fragmentation Ta(CH3O)(NH)(a) → Ta(NH)(a) + CH3O(a) on (10-11)-oriented ε-TaN with nitrogen termination / optB88-vdW//rev-vdW-DF2 (remark: the same calculation in rev-vdW-DF2 missed its lab check) / activation barrier relative to the adsorbed reactant: 0.92 eV
Mo(CH3C(O)CHC(CH2)O)(acac)* → Mo(acac)* + CH3C(O)CHC(CH2)O* on the Mo(321) surface, acac: acetylacetonate / RPBE//rev-vdW-DF2 (remark: the barrier may be too low, as DFT didn't follow the whole path) / activation barrier relative to the adsorbed reactant: 1.47 eV
Cu(111): SiH3OC(CH3)(CHC(CH3)(O))* -> SiH2OC(CH3)(CHC(CH3)(O))* + H* / rev-vdW-DF2 (remark: this method missed its lab check; a lower, chelated state may have been missed; it probably has a faster way to split) / activation barrier relative to the adsorbed reactant: 0.01 eV
the reaction B2* → 2 B* on Si-terminated CoSi2(111) / optB88-vdW//rev-vdW-DF2 (remark: the same calculation in rev-vdW-DF2 missed its lab check; the saddle has no imaginary mode on a rigid slab; the barrier may be too low, as DFT didn't follow the whole path) / activation barrier relative to the adsorbed reactant: 1.58 eV
AlH3I(a) → AlH3(a) + I(a) on the Al-terminated (110) face of Al3Ta / optB88-vdW//rev-vdW-DF2 (remark: the same calculation in rev-vdW-DF2 missed its lab check) / activation barrier relative to the adsorbed reactant: 0.12 eV
fragmentation of surface-bound Mo(HBr)NBr into surface-bound MoNBr and HBr on the (001) face of beta-Mo2N terminated by molybdenum and nitrogen / r2SCAN+rVV10//rev-vdW-DF2 (remark: the same calculation in rev-vdW-DF2 missed its lab check) / activation barrier relative to the adsorbed reactant: 0.24 eV
bond scission of adsorbed CH3CO that gives CH2CO* and H* on iridium (111) / optB88-vdW//rev-vdW-DF2 (remark: the same calculation in rev-vdW-DF2 missed its lab check) / activation barrier relative to the adsorbed reactant: 1.08 eV
elementary step SiI3* + * → SiI2* + I* on tetragonal WSi2(112) with Si termination / RPBE//rev-vdW-DF2 / activation barrier relative to the adsorbed reactant: 0.50 eV
elementary step cyclo[CCCHCHCH]_ads → CHCHCCCH_ads at the Co/Si-terminated CoSi(100) surface / RPBE//rev-vdW-DF2 (remark: the saddle has no imaginary mode on a rigid slab) / activation barrier relative to the adsorbed reactant: 1.34 eV
surface decomposition of Al(CH3)Cl2* to Al(CH3)Cl* + Cl* on the Al termination of θ-CuAl2(001) / optB88-vdW//rev-vdW-DF2 (remark: the same calculation in rev-vdW-DF2 missed its lab check) / activation barrier relative to the adsorbed reactant: 0.30 eV / ETS − E(gas-phase reactant): -1.43 eV
Al(CH3)2ClI* ⟶ Al(CH3)2Cl* + I* at the Al-terminated (110) facet of γ-phase TiAl / optB88-vdW//rev-vdW-DF2 (remark: the same calculation in rev-vdW-DF2 missed its lab check) / activation barrier relative to the adsorbed reactant: 0.59 eV
surface reaction cyclo[C(CC)CHCHC(CO)CHCH](ads) → cyclo[C(CC)CHCHCCHCH](ads) + CO(ads) on Ru(10-11) / RPBE//rev-vdW-DF2 / activation barrier relative to the adsorbed reactant: 0.58 eV
cleavage of a bond to H in SiHOCH(CH2N(CH3)2)(CH3)* forming SiOCH(CH2N(CH3)2)(CH3)* and H* on nickel (111) / rev-vdW-DF2 (remark: this method missed its lab check) / activation barrier relative to the adsorbed reactant: 0.04 eV
SiHN(C(CH3)(NCH3))(CH3)* → SiN(C(CH3)(NCH3))(CH3)* + H* on the Si-terminated IrSi(011) surface (b < a < c) / r2SCAN+rVV10//rev-vdW-DF2 (remark: the same calculation in rev-vdW-DF2 missed its lab check) / activation barrier relative to the adsorbed reactant: 0.68 eV
reaction ZrCl2* → ZrCl* + Cl* on Si-terminated ZrSi2(021) (axes c < a < b) / RPBE//rev-vdW-DF2 (remark: the barrier may be too low, as DFT didn't follow the whole path) / activation barrier relative to the adsorbed reactant: 0.60 eV
SiBrCl2(a) → SiCl2(a) + Br(a) on the Si-terminated (110) face of Mo5Si3 / r2SCAN+rVV10//rev-vdW-DF2 (remark: the same calculation in rev-vdW-DF2 missed its lab check) / activation barrier relative to the adsorbed reactant: 0.21 eV
decomposition of adsorbed CHC to adsorbed CH and adsorbed atomic carbon over the Si-terminated (011) surface of MnP-structured RhSi (lattice constants b < a < c) / optB88-vdW//rev-vdW-DF2 (remark: the same calculation in rev-vdW-DF2 missed its lab check) / activation barrier relative to the adsorbed reactant: 2.63 eV
H2 dissociation (H2* → 2 H*) on Rh(111) with 9.9 preadsorbed CO per nm², slab area 1.01 × 10⁻¹⁴ cm² per cell / optB88-vdW//rev-vdW-DF2 (remark: the same calculation in rev-vdW-DF2 missed its lab check on clean surfaces' barriers) / activation barrier relative to the adsorbed reactant: 0.11 eV / activation energy of the reverse reaction from the separately adsorbed products: 0.60 eV / ETS − E(gas-phase reactant): 0.03 eV / transition-state energy relative to that on the clean surface, both referenced to the gas phase: 0.38 eV
the reaction Si2Cl6* → 2 SiCl3* on Ni-terminated δ-Ni2Si(100) (axes b < a < c) / r2SCAN+rVV10//rev-vdW-DF2 (remark: the same calculation in rev-vdW-DF2 missed its lab check; only an estimate, as no saddle converged) / activation barrier relative to the adsorbed reactant: 0.42 eV / ETS − E(gas-phase reactant): -0.92 eV
the reaction SiH3CH3* → SiH2CH3* + H* on Si-terminated tetragonal MoSi2(112) / rev-vdW-DF2 (remark: this method missed its lab check) / activation barrier relative to the adsorbed reactant: 0.37 eV / ETS − E(gas-phase reactant): 0.05 eV
reaction AlH2(acac)* → AlH(acac)* + H* on Al/Co-terminated CoAl(110), acac: acetylacetonate / RPBE//rev-vdW-DF2 / activation barrier relative to the adsorbed reactant: 0.03 eV / ETS − E(gas-phase reactant): -2.49 eV
splitting of chemisorbed CH3C into adsorbed CH3 and adsorbed C on C54-TiSi2(111) terminated by Si / RPBE//rev-vdW-DF2 / activation barrier relative to the adsorbed reactant: 1.24 eV
the reaction Ti(N(CH3)2)2(NH3)(Cp)* → Ti(N(CH3)2)2(NH2)(Cp)* + H* on N/Ti-terminated TiN(100) / r2SCAN+rVV10//rev-vdW-DF2 (remark: the same calculation in rev-vdW-DF2 missed its lab check; the barrier may be too low, as DFT didn't follow the whole path) / activation barrier relative to the adsorbed reactant: 0.90 eV
reaction AlH3(N(CH3)3)* → AlH3* + N(CH3)3* on Al/Ni-terminated NiAl(110) precovered with 3.2 CH2CHCH2 per nm², slab area 0.94 × 10⁻¹⁴ cm² per cell / rev-vdW-DF2 (remark: this method missed its lab check on clean surfaces' barriers; only an estimate, as no saddle converged) / activation barrier relative to the adsorbed reactant: 0.46 eV / ETS − E(gas-phase reactant): -1.04 eV
CH2CH(a) → CH2C(a) + H(a) on the Al-terminated (100) face of RuAl / r2SCAN+rVV10//rev-vdW-DF2 (remark: the same calculation in rev-vdW-DF2 missed its lab check) / activation barrier relative to the adsorbed reactant: 1.02 eV
the reaction CCN* → C2* + N* on Al/Rh-terminated RhAl(110) / optB88-vdW//rev-vdW-DF2 (remark: the same calculation in rev-vdW-DF2 missed its lab check) / activation barrier relative to the adsorbed reactant: 1.99 eV
reaction Ti(CH3CH(CH2)CH3)CpCl2* → Ti(CH3C(CH2)CH3)CpCl2* + H* on Al-terminated Al3Ti(110) / RPBE//rev-vdW-DF2 (remark: the barrier may be too low, as DFT didn't follow the whole path; the top lies below the separated reactants or products) / activation barrier relative to the adsorbed reactant: 0.57 eV
Si(CH3)2* → SiCH3* + CH3* on Co(0001) / rev-vdW-DF2 (remark: this method missed its lab check) / activation barrier relative to the adsorbed reactant: 0.48 eV
reaction Hf(N(CH3)2)(NH2)* → Hf(HN(CH3)2)(NH)* on Hf/N-terminated HfN(100) / RPBE//rev-vdW-DF2 (remark: the program warned about an electronic state) / activation barrier relative to the adsorbed reactant: 1.55 eV
HCN(ads) → CH(ads) + N(ads) on NiSi(111) with mixed Ni/Si termination / rev-vdW-DF2 (remark: this method missed its lab check) / activation barrier relative to the adsorbed reactant: 1.45 eV / ETS − E(gas-phase reactant): -0.69 eV
SiBr3N(CH3)2(a) → SiBr2N(CH3)2(a) + Br(a) on the Si-terminated (10-12) face of NbSi2 / rev-vdW-DF2 (remark: this method missed its lab check) / activation barrier relative to the adsorbed reactant: 0.46 eV / ETS − E(gas-phase reactant): -0.33 eV
the reaction SiI3CH3* → SiI2CH3* + I* on Si-terminated PtSi(011) (axes b < a < c) / optB88-vdW//rev-vdW-DF2 (remark: the same calculation in rev-vdW-DF2 missed its lab check) / activation barrier relative to the adsorbed reactant: 0.23 eV / ETS − E(gas-phase reactant): -0.60 eV